* bixbyite In2O3 [Ia-3], Ga on In's site next to N on O's site, charge +2, spin 1/2, on the In site with 6 O at a mean 2.19 Å, about C1 symmetry, nucleus: In with 6 O at 2.13 to 2.34 Å, 3.32 Å from the atom with the most spin: DFT-HSE06 NQCC of ¹¹⁵In 192 MHz, electric field gradient asymmetry parameter 0.38, local spin population from Voronoi analysis 0.010 electrons, local s-channel spin population (PAW-sphere projection) 0.003 electrons, integrated p spin density inside the atomic PAW sphere 0.005 electrons, integrated d spin density inside the atomic PAW sphere 0.004 electrons